DFT results

Compound & Space group & Method & Volume [Å³/atom] \\
\hline
ordered CaTe$_{0.75}$Se$_{0.25}$ & Pm$\bar{3}$m & DFT (PBEsol) & 29.9 \\